DFT results

With rVV10, we obtain for Br2ICl (C2/m) (-3% biaxial strain parallel to (001)) (remark: doubtful: it relaxed to a cell whose proportions differ from the given one's by over 8%; without LO-TO splitting) a highest-frequency Γ mode without LO–TO splitting of 238 cm-1.
Calculations on Ga5PBi2Sb2 (R3m) with r2SCAN (remark: without LO-TO splitting) yield a highest-frequency Γ mode without LO–TO splitting of 337 cm-1.
Calculations on ordered Sc0.375In0.375Al0.25N (P2/m) (uniaxially strained by -1% along [010]) with r2SCAN (remark: without LO-TO splitting) yield a highest-frequency Γ mode without LO–TO splitting of 681 cm-1.
Calculations on CuGeNO (Pmmn) with MACE-MPA-0 (machine-learned potential) (remark: doubtful: it relaxed to a cell whose proportions differ from the given one's by over 8%; without LO-TO splitting) yield a highest-frequency Γ mode without LO–TO splitting of 854 cm-1.